r2SCAN gives an extra F atom in amorphous TaN (mean over cells, at the most stable site) (remark: a most stable site has a host atom moved to another place, and a lower one may have been missed; a learned potential made the glass) a number of nearest neighbors of F of 2.7.